## RbLuMgS3 (space group Cmcm)
r²SCAN+rVV10 results
mean Bader charge (Rb): 0.84 e
mean Bader charge (Lu): 1.99 e
mean Bader charge (Mg): 1.66 e
mean Bader charge (S): -1.49 e

## Al2InZnY4 (space group R-3m)
r²SCAN results
shear modulus: 37.9 GPa
Young's modulus: 95.2 GPa
Poisson ratio: 0.26
density: 5.09 g/cm³
hydrostatic bulk modulus: 64.9 GPa
universal anisotropy index: 2.5

## La3CuIn3Ge2 (space group P-62m)
r²SCAN results
reflectance (450 nm): 55 %
reflectance (550 nm): 58 %
reflectance (633 nm): 56 %
reflectance (650 nm): 56 %

## PtFeLa2O6 (space group P-1)
r²SCAN+U results
hole mass (at 16° from [1−10]): 3.2 m_e
hole mass (at 16° from the normal to the ab plane): 5.0 m_e
hole mass (at 3° from [110]): 42 m_e

## Pt5Sr2Ge3 (space group Ibam)
r²SCAN results
electrons per atom (filled shells, Pt 5d): 9.1
band centre from the Fermi level (filled shells, Pt 5d): -3.47 eV
electrons per atom (filled shells, Ge 4s): 1.5
band centre from the Fermi level (filled shells, Ge 4s): -9.21 eV
electrons per atom (filled shells, Ge 4p): 2.9
band centre from the Fermi level (filled shells, Ge 4p): -3.98 eV

## YTi2Rh4Al (space group R-3m)
r²SCAN results
resistivity times mean free path along worst axis: 14.6 ×10⁻¹⁶ Ω m²

## NaBiC2O6 (space group Pmc21)
r²SCAN results
volume: 12 Å³ per atom

## Ga2Cu4Hf3 (space group P-62m)
r²SCAN results
elastic constant (C11): 224 GPa
elastic constant (C12): 77.3 GPa
elastic constant (C13): 134 GPa
elastic constant (C33): 179 GPa
elastic constant (C44): 104 GPa